First-principles data

According to LAK on r²SCAN geometries, an O atom (bonded to 3 Ga; 3.81 Å from the defect) (the higher in coupling of 2 such) at interstitial H (charge +1; as a hydroxyl; nearest metals Ga at 2.3 Å, Ga at 2.4 Å, Ga at 2.5 Å, Ga at 2.7 Å and Ga at 3.1 Å) in a-Ga2O3 (remark: such values missed their lab check; a learned potential made the glass) has a ¹⁷O NMR quadrupolar coupling parameter C_Q of 5.36 MHz.